Calculated properties

| Compound | Symmetry | Functional | Result |
|---|---|---|---|
| Lu5Ir3 | P6_3/mcm, hexagonal | r2SCAN | ρ × λ (worst axis) 30.3 ×10⁻¹⁶ Ω m² |
| NaLiTcF6 | P-31c, trigonal | r2SCAN | VB effective density of states at 300 K 2.7e+21 cm^-3; E(VB) − E(VB−1) in the spin channel of the valence-band maximum 0.00 eV; energy separation between the spin-up and spin-down valence-band maxima 2.76 eV |